{"formula": "amorphous In-Ga-Zn oxide (In:Ga:Zn = 2:2:1)", "case": "O atom (bonded to 2 In and 1 Ga; 3.92 Å from the defect) at interstitial H (charge +1; as a hydroxyl; nearest metals Zn at 2.3 Å, In at 2.5 Å, Zn at 2.6 Å, In at 2.6 Å and In at 2.8 Å)", "xc": "LAK on r2SCAN geometries", "remark": "such values missed their lab check; a learned potential made the glass", "¹⁷O quadrupolar coupling constant C_Q [MHz]": 5.46}
{"formula": "Ta2C", "sg": "P-3m1, #164", "case": "Co_C center", "xc": "PBEsol on r2SCAN geometries", "remark": "not checked against measurements", "heat of solution of cobalt (references: bulk Co, diamond-phase carbon) [eV]": 5.70}
{"formula": "one Sc atom on free-standing pristine monolayer 1H-TaS2", "case": "where it lands", "xc": "rev-vdW-DF2", "Bader charge of Sc [e]": 1.58, "Hirshfeld magnetic moment of Sc [μ_B]": 0.00, "total magnetization [μ_B]": 0, "shortest Sc-S distance [Å]": 2.33, "shortest Sc-Ta distance [Å]": 3.27}
{"formula": "amorphous InGaZnO4 of low density (5.53 g/cm³)", "case": "Ga atom (bonded to 5 O; 3.40 Å from the defect) at an O vacancy holding one H (charge -1; as H on metal; the missing O was bonded to 1 Ga and 2 Zn; nearest metals Zn at 1.8 Å, Zn at 2.5 Å, Ga at 2.7 Å, Zn at 3.4 Å and Ga at 3.8 Å)", "xc": "LAK on r2SCAN geometries", "remark": "such values missed their lab check; a learned potential made the glass; metals trap two of the electrons, and in HSE06 such forms are almost never as stable as charge +1", "C_Q(⁷¹Ga) [MHz]": -14.9}
{"formula": "GB diffusion of Cd in the Σ5 (310)[001] symmetric tilt GB of fcc Cu", "xc": "RPBE", "remark": "the same calculation in r2SCAN missed its lab check; may depend on the cell's width", "diffusion activation energy along [001], including any defect formation [eV]": 1.45, "minimum activation energy over directions, referenced to bulk diffusion [eV]": -0.03, "ΔQ + E_seg for the direction of lowest activation energy, with ΔQ = Qgb − Q_bulk [eV]": -0.91}
{"formula": "gas-phase dissociative ionization e⁻ + YHEt2 → YEt2⁺ + H + 2 e⁻", "xc": "PBE0-D3(BJ)//ωB97X-D3(BJ)", "remark": "not checked against measurements", "thermodynamic threshold (T = 0 K) [eV]": 8.10}
{"formula": "Σ21 (541)[-111] symmetric tilt grain boundary in bcc Mo", "xc": "r2SCAN + Landauer transport", "remark": "this method missed its lab check; may not be converged", "RA product [fΩ m²]": 0.731, "average electron reflection coefficient [%]": 46.2, "conductance per area from the Landauer formula [×10¹⁵ S/m²]": 0.6324}
{"formula": "single Au atom on free-standing ML h-BN with an B-rich 5-7 tilt grain boundary (B-B bonds, misorientation 21.8°)", "xc": "HSE06+rVV10 on r2SCAN+rVV10 geometries", "remark": "the same calculation in r2SCAN+rVV10 missed its lab check", "E_bind at the most favourable binding site, free-atom reference, positive when bound [eV]": 1.09, "penetration transition-state energy vs. free atom [eV]": 3.69, "relative energy of the deepest site (zero: adatom on pristine sheet) [eV]": -0.76, "energy difference between the penetration transition state and an adatom on the pristine sheet, positive if the transition state is higher [eV]": 4.02}
{"formula": "gaseous PbOF", "case": "name: fluorooxolead", "xc": "ωB97X-D3(BJ)", "harmonic normal-mode frequency no. 1 of 3 counted from the lowest [cm^-1]": 149, "harmonic normal-mode frequency no. 2 of 3 counted from the lowest [cm^-1]": 526, "harmonic normal-mode frequency no. 3 of 3 counted from the lowest [cm^-1]": 546}
{"formula": "otherwise H-covered Ge(110)", "case": "reaction Sb(CH3)3(g) → Sb(CH3)2* + CH3* (dissociative adsorption) at two bonded surface atoms (bare Ge and bare Ge), 1.36 nm² cell", "xc": "transition-state theory on r2SCAN+rVV10", "remark": "this method missed its lab check on barriers; a higher saddle may lie on the way", "log10 k_ads→TS (k in s⁻¹) at 300 °C": -1.1, "log10 k_ads→TS (k in s⁻¹) at 400 °C": 1.0, "log10 k_ads→TS (k in s⁻¹) at 500 °C": 2.5}
{"formula": "electron-induced cleavage of a free RhCl(NH2) molecule into neutral RhCl, the NH2⁺ fragment ion and 2 outgoing electrons", "xc": "B2GP-PLYP-D3(BJ)//ωB97X-D3(BJ)", "remark": "not checked against measurements; a ground state's spin is unsure", "thermodynamic threshold (T = 0 K) [eV]": 13.53}
{"formula": "monoclinic (P21/c) Hf0.5Zr0.5O2 with Sc on 6.25% of the cation sites, compensating vacancies on 1.56% of the O sites and uncompensated vacancies on 3.12% of the O sites", "case": "stress-free, one quasi-random Hf15Zr15Sc2O61 cell", "xc": "r2SCAN+rVV10", "remark": "not checked against measurements", "mean static dielectric constant at fixed strain": 18.3, "mean optical dielectric constant": 5.03, "lowest principal static dielectric constant at constant strain": 15.3, "intermediate principal static κ at fixed strain": 19.1, "largest principal static dielectric constant at fixed strain": 20.4}
{"formula": "single gas-phase pair of neutral Cu and Ga atoms", "case": "lowest potential curve found, separated-atom asymptote set to zero", "xc": "scalar-relativistic Hartree-Fock", "remark": "not checked against measurements", "interatomic potential energy U(r) at r = 2 Å [eV]": 0.935}
{"formula": "bare Ru(0001)", "case": "tetrakis(dimethylamido)hafnium adsorbed on a full inhibitor layer of CF3COOH (bound by CF3COOH → C2O2F3* + ½ H2; 6.3 per nm²), 1.57 nm² cell, gas at 10 Pa", "xc": "transition-state theory on r2SCAN+rVV10", "remark": "not checked against measurements; the adsorbed precursor is ionized, so this holds only at about one per cell; with estimated vibrations", "base-10 logarithm of the equilibrium fractional coverage of the intact adsorbate at 250 °C, without reactions": -6.9}
{"formula": "gaseous RhI2", "case": "name: rhodium diiodide", "xc": "ωB97M-V//ωB97X-D3(BJ)", "remark": "a ground state's spin is unsure", "GS spin multiplicity": 4}
{"formula": "MoSi2", "sg": "I4/mmm, #139", "case": "Ge_i migration", "xc": "RPBE on r2SCAN geometries", "remark": "not checked against measurements; a lower, disordered structure isn't counted", "Em in the (001) plane [eV]": 0.80, "activation energy for migration in three dimensions [eV]": 2.62}